{"formula": "(0001)-oriented Al4Pt2Rh surface", "sg": "R-3m, #166", "case": "13.7 Å slab", "xc": "r2SCAN", "DOS near EF (about ±0.2 eV) [states/eV per atom]": 0.122}